* thermal ALD of Rh on Rh(111) from Rh(EtCp)(CO)2, then HI, then H2, doses: 10 Pa for 2 s then 100 Pa for 10 s then 100 Pa for 10 s, with 5 s purges: a mean-field microkinetic model on RPBE//rev-vdW-DF2 (worse than guessing on published processes) (remark: this model missed its lab check; the model has no sink for the precursor's carbon, so any that stays limits growth; unlimited, CVD-like growth from an endless supply of gas, with solid C favoured) net growth per cycle (GPC) of Rh at 200 °C 2.8 atoms/nm²